At the HISS level, the (010) surface of Hf2TiIrO8 [Cmm2] (10.1 Å film) shows a density of states within about 0.2 eV of the Fermi energy of 0.141 states/eV per atom, a spin polarization around the Fermi energy of -100 % and a maximum atom-resolved spin moment of 0.773 μB. At the r²SCAN level, the (101) facet of Sc₄ZrNi₅ [No. 123] (12.2 Å thick layer) shows a density of states within about 0.2 eV of the Fermi energy of 0.739 states/eV per atom. According to HSE06, the (100) facet of Hf₂MoZn₂ [No. 65] (7.3 Å thick layer) (remark: doubtful) has a density of states within about 0.2 eV of the Fermi energy of 0.744 states/eV per atom. At the HSE06 level, a film with its surfaces parallel to the (110) planes of FeCoZn (about 10 Å thick, with iridium in place of the outermost cobalt) shows a density of states within about 0.2 eV of the Fermi energy of 0.187 states/eV per atom, a spin polarization around the Fermi energy of 24.61 % and a maximum atom-resolved spin moment of 3.357 μB. According to PBEsol, the (100) surface of SnSeTe [C2/m] (11.6 Å film) has a density of states within about 0.2 eV of the Fermi energy of 0.293 states/eV per atom. At the r²SCAN level, Mg₄La₃ [No. 139] shows a density of states within about 0.2 eV of the Fermi energy of 0.914 states/eV per atom. According to r2SCAN+SOC, the (100) facet of γ-SrRh₂As₂ (8.1 Å thick layer) has a density of states within about 0.2 eV of the Fermi energy of 0.335 states/eV per atom. At the r²SCAN level, the (100) facet of Y₆SiTe₃S₂ [No. 12] (10.0 Å thick layer) shows a density of states within about 0.2 eV of the Fermi energy of 0.622 states/eV per atom. According to PBEsol, a (110) film of CoFe (about 8 Å thick, with Pt for the outermost Fe) has a density of states within about 0.2 eV of the Fermi energy of 1.112 states/eV per atom, a spin polarization around the Fermi energy of -67.85 % and a maximum atom-resolved spin moment of 2.716 μB. According to HSE06, the (100) facet of Pt₄CuAl₃ [No. 69] (7.9 Å thick layer) has a density of states within about 0.2 eV of the Fermi energy of 0.232 states/eV per atom. According to HSE06, TbCuGe [P63mc] has a density of states within about 0.2 eV of the Fermi energy of 0.104 states/eV per atom, a spin polarization around the Fermi energy of 54.22 % and a maximum atom-resolved spin moment of 5.941 μB. At the EV93 level, the (001) facet of anticotunnite Mg₂Si (4.0 Å thick layer) shows a density of states within about 0.2 eV of the Fermi energy of 0.087 states/eV per atom. According to r²SCAN, the (101) facet of Y₅PtAu₄ [No. 123] (10.4 Å thick layer) has a density of states within about 0.2 eV of the Fermi energy of 0.663 states/eV per atom. At the PBEsol level, the (112̄0) facet of TiCuAl₂ [No. 166] (7.1 Å thick layer) shows a density of states within about 0.2 eV of the Fermi energy of 0.807 states/eV per atom. According to SOGGA, a (010) film of Ba2YS3 (about 13 Å thick (on the ordered crystal's own axes)) has a density of states within about 0.2 eV of the Fermi energy of 0.394 states/eV per atom. At the HSEsol level, the (100) facet of VGe₂ [No. 139] (9.7 Å thick layer) shows a density of states within about 0.2 eV of the Fermi energy of 0.461 states/eV per atom. According to r2SCAN+rVV10, the (010) surface of Sc3As2S [Immm] (10.7 Å film) (remark: doubtful) has a density of states within about 0.2 eV of the Fermi energy of 0.251 states/eV per atom. According to r²SCAN, the (010) facet of GdSn₂ [No. 63] (8.1 Å thick layer) has a density of states within about 0.2 eV of the Fermi energy of 0.569 states/eV per atom, a spin polarization around the Fermi energy of -24.76 % and a maximum atom-resolved spin moment of 6.871 μB. According to HSE06, the (010) facet of IrGaAl₄ [No. 141] (4.2 Å thick layer) has a density of states within about 0.2 eV of the Fermi energy of 0.370 states/eV per atom. According to HSE06, the (101) facet of Ta₅RhPt₄ [No. 123] (11.1 Å thick layer) has a density of states within about 0.2 eV of the Fermi energy of 0.645 states/eV per atom. According to HSE06, the (101̄0) facet of Ti₆GeSi₂ [No. 189] (5.9 Å thick layer) has a density of states within about 0.2 eV of the Fermi energy of 0.848 states/eV per atom. At the r²SCAN level, the (101̄1) facet of V₇Fe₆ [No. 166] (4.0 Å thick layer) (remark: doubtful) shows a density of states within about 0.2 eV of the Fermi energy of 0.798 states/eV per atom, a spin polarization around the Fermi energy of -2.24 % and a maximum atom-resolved spin moment of 3.022 μB. At the SOGGA level, the (100) facet of UFe₂Si₂ [No. 139] (7.8 Å thick layer) (remark: doubtful) shows a density of states within about 0.2 eV of the Fermi energy of 1.238 states/eV per atom, a spin polarization around the Fermi energy of 52.65 % and a maximum atom-resolved spin moment of 1.724 μB. At the rev-vdW-DF2 level, the (112̄0) facet of Hf₄SbAsP₂ [No. 187] (5.6 Å thick layer) shows a density of states within about 0.2 eV of the Fermi energy of 0.394 states/eV per atom.